diamond-cubic Ge [Fd-3m] by GGA-PBE -> calculated Eg 0.0 eV
Sr2NH [R-3m] by HSE06+D3(BJ) -> calculated Eg 2.8 eV
MgCdTe2 [R3m] by HSE06@PBE -> calculated Eg 2.1 eV
TaC [P-6m2], on the lattice of WC by DFT-LDA -> calculated Eg 0.0 eV
Zr2HfC3 [P-3m1] by LDA (VWN) -> calculated Eg 0.0 eV
zincblende AlAs [F-43m] by GGA-PBE -> calculated Eg 1.4 eV; vs experimental value: band gap = 2.23 eV (zincblende, 0 K)
NbZr3N4 [P4/mmm] by GGA-PBEsol -> calculated Eg 0.0 eV
TaMo3N4 [P-6m2] by GGA-PBEsol -> calculated Eg 0.0 eV
rocksalt YSe, +2% biaxial strain in the (001) plane by r²SCAN -> calculated Eg 0.0 eV; vs experimental value: unstrained YSe (Fm-3m): band gap = 0 eV (a metal, no gap)
hcp Tl by GGA-PBEsol -> calculated Eg 0.0 eV; vs experimental value: band gap = 0 eV (a metal, no gap)
AlB2P2As [I-4m2], +1.5% uniaxial strain along [001] by GW (G0W0@PBE) -> calculated Eg 1.1 eV
antifluorite Na2Se, +1% biaxial strain in the (110) plane by GGA-PBE -> calculated Eg 2.0 eV